| Compound | Symmetry | System | Method | Computed band gap [eV] |
|---|---|---|---|---|
| full-Heusler TaFe2Al | Fm-3m | pressure: 16 GPa | r2SCAN | 0.76 |